Simulation summary

HgPt3 (space group Pm-3m, cubic), (111) face, 9.2-Å-thick slab by DFT (PBEsol) -> surface energy 1.26 J/m²
Fe4Ni (space group C2/m, monoclinic) by AM05 -> density of states within about 0.2 eV of the Fermi level 1.103 states/eV per atom, spin polarisation near the Fermi level -22.09 %, largest spin moment on one atom 2.422 μB